crystal, case, functional, remark, lower limit of log10 of the uptake rate on Pt(111) over that on SiO2 (150 °C), lower limit of log10 of the uptake rate on Pt(111) over that on SiO2 (250 °C), lower limit of log10 of the uptake rate on Pt(111) over that on SiO2 (350 °C), upper limit of log10 of the uptake rate on Pt(111) over that on SiO2 (150 °C), upper limit of log10 of the uptake rate on Pt(111) over that on SiO2 (250 °C), upper limit of log10 of the uptake rate on Pt(111) over that on SiO2 (350 °C)
bare Pt(111) vs. a-SiO2 (4.1 OH/nm²), "initial uptake of (1-ethyl-1,4-cyclohexadiene)(ethylbenzene)ruthenium with no inhibitor, precursor pressure of 10 Pa", transition-state theory on rev-vdW-DF2//r2SCAN+rVV10 (no better than guessing on published processes), "this method missed its lab check on sticking probabilities; first steps on ideal surfaces, not a film's selectivity; one patch of a glass that a learned potential made; the limits are for a further step that takes 1 s or no time; the reference surface relaxed to a lower form; the slab has a lower form; this approach missed its lab check on selectivity; uptake on Pt(111) may be too high; uptake on SiO2 is rough", 0.5, 1.4, 2.1, 6.6, 9.2, 9.3